amorphous InGaZnO4 (cooled at 3 K/ps), Zn atom (bonded to 4 O; to 5 O without the defect; 2.46 Å from the defect) at an O vacancy holding two H (charge 0; as two H on metals; the missing O was bonded to 1 In, 1 Ga and 2 Zn; nearest metals Ga at 1.9 Å, Zn at 2.2 Å, In at 2.4 Å, Zn at 2.5 Å and Ga at 3.5 Å) by r2SCAN (remark: not checked against measurements; a learned potential made the glass; with the core hole its sign may differ) -> initial-state Zn 1s core-level shift (CLS) from the mean Zn binding energy in the defect-free film 0.17 eV, initial-state zinc 1s core-electron binding energy minus that of the same atom without the defect 0.32 eV
a-InGaZnO (In:Ga:Zn = 3:1:2), Zn atom (bonded to 4 O; 3.66 Å from the defect) at an O vacancy holding one H (charge +1; as H on metal; the missing O was bonded to 1 In, 1 Ga and 2 Zn; nearest metals Ga at 1.7 Å, In at 2.2 Å, Zn at 2.9 Å, Zn at 3.0 Å and Zn at 3.0 Å) by r2SCAN (remark: not checked against measurements; a learned potential made the glass; includes a lasting rearrangement of the glass; without the cell's charged background, about 0.2 eV higher per unit of positive charge; with the core hole its sign may differ) -> initial-state Zn 1s core-level shift (CLS) from the mean Zn binding energy in the defect-free film 0.28 eV, initial-state zinc 1s core-electron binding energy minus that of the same atom without the defect 0.20 eV